- Cr2Ti3Hf3N8 in Immm, orthorhombic: WC density of states within about 0.4 eV of the Fermi energy 0.408 states/eV per atom, near-EF spin polarization 6.85 %, maximum spin magnetic moment on a single atom 2.221 Bohr magnetons
- AlCu3Pd3Fe in P-4m2, tetragonal, Ga_Cu (next to 4 Al, 4 Cu and 4 Pd), with 16.7% gallium: WC density of states within about 0.4 eV of the Fermi energy 0.612 states/eV per atom, near-EF spin polarization -52.77 %, net magnetic moment of the simulation cell (spin only) 7.03 Bohr magnetons, maximum spin magnetic moment on a single atom 3.217 Bohr magnetons
- Al4CuRu in R-3m, rhombohedral, Si_Al (10-fold site), 1-in-16 replacement: r²SCAN density of states within about 0.4 eV of the Fermi energy 0.363 states/eV per atom
- SnCd2SSe2 in P3m1, trigonal: LDA (remark: doubtful) density of states within about 0.4 eV of the Fermi energy 0.087 states/eV per atom
- AlB2-type hafnium diboride, neutral V_Hf, simulation box of 24 atoms: SCAN density of states within about 0.4 eV of the Fermi energy 0.152 states/eV per atom
- ScAlAs2 in R-3m: rSCAN density of states within about 0.4 eV of the Fermi energy 0.150 states/eV per atom
- 1T'-molybdenum ditelluride: LDA density of states within about 0.4 eV of the Fermi energy 0.379 states/eV per atom
- ThSbSe in P4/nmm, tetragonal: GGA-PBEsol density of states within about 0.4 eV of the Fermi energy 0.612 states/eV per atom
- WNbS2Se2 in P-6m2, hexagonal, Sb_W, with 11.1% antimony: PBE+D3(BJ) density of states within about 0.4 eV of the Fermi energy 0.447 states/eV per atom
- ZrTa2HfSi4 in Pmm2, orthorhombic, Nb_Ta (site 1 of 2), 25% niobium, +2% biaxial epitaxial strain on (001), i.e. {10-10} referred to the hexagonal parent cell: LDA density of states within about 0.4 eV of the Fermi energy 0.498 states/eV per atom
- CoZrP2 in P4/nmm, Hf substituting for Zr, 25% Hf: GGA-PBE density of states within about 0.4 eV of the Fermi energy 0.622 states/eV per atom
- WVC2 in Pmm2, B substituting for C (next to 4 V and 2 W), 25% B: r²SCAN density of states within about 0.4 eV of the Fermi energy 0.778 states/eV per atom
- 6R-tantalum disulfide: r²SCAN density of states within about 0.4 eV of the Fermi energy 0.497 states/eV per atom
- Hf3Se5Te in P3m1, trigonal: GGA-PBE density of states within about 0.4 eV of the Fermi energy 0.137 states/eV per atom
- Fe4SrSb12 in Im-3, cubic, Ru_Fe, with 25% ruthenium: GGA-PBE (remark: doubtful) density of states within about 0.4 eV of the Fermi energy 0.503 states/eV per atom, near-EF spin polarization -60.57 %
- cubic rhenium trioxide in Pm-3m, cubic, neutral C_i, simulation box of 32 atoms: GGA-PBEsol (remark: doubtful) density of states within about 0.4 eV of the Fermi energy 0.272 states/eV per atom